{"compound": "HfTa4C4P", "space_group": "I4/mmm, #139", "method": "SCAN+rVV10", "density of electronic states g(E) within roughly 0.2 eV on either side of the Fermi level [states/eV per atom]": 0.326}